Computed values

Q: What does r²SCAN give for O on C's site with added H near the interface of nitrided SiO2 on the polar faces of 4H-SiC (3.3 Å into the 4H-SiC from interface 1, the Si face, (0001), of 4H-SiC against nitrided SiO2) (remark: one site in one model; not checked against measurements)?
A: The E<sub>b</sub> (positive = bound) vs. H_i at 4.9 Å depth in 4H-SiC, E<sub>F</sub> = E<sub>VBM</sub> of 4H-SiC is -0.43 eV, the binding energy of H (positive for bound) referenced to the H interstitial 4.9 Å deep in 4H-SiC, E<sub>F</sub> at midgap of 4H-SiC is 2.17 eV and the binding energy (positive if bound) relative to interstitial H 4.9 Å into the 4H-SiC, Fermi level at the CBM of 4H-SiC is 0.82 eV.